First-principles data

o-hafnia (Pca2₁), substitutional lanthanum impurity at the hafnium site (La_Hf), net spin moment: 3 μB for charge +2, 2 μB for charge +1
functional: HISS
remark: the same atoms are lower as another defect; the spin is unsure; such values missed their lab check
emission FWHM at 0 K for electron capture in charge state +2: 0.58 eV

4H-SiC (P63mc), Ge on Si's site next to a vacancy of Si, on the hexagonal site of Si and the hexagonal site of Si, net spin 2 μB at charge 0 and 3 μB at charge -1, in a metastable form at charge 0
functional: HISS
remark: the same atoms are lower as another defect; may be a broken-symmetry spin state; the pair isn't bound at some charges; such values missed their lab check
emission FWHM at 0 K for electron capture in charge state 0: 0.33 eV
emission bandwidth at 0 K for hole capture by a center of charge -1: 0.33 eV